Simulation summary

compound & symmetry & functional & electronic density of states near the Fermi level (within about 0.4 eV) [states/eV per atom] \\
\hline
antiperovskite Sc₃InN & #221 & r²SCAN & 0.455 \\